First-principles data

crystal	method	nearest Co–P separation [Å]	shortest P-P interatomic distance [Å]
cobalt triphosphide skutterudite	rev-vdW-DF2	2.219	2.256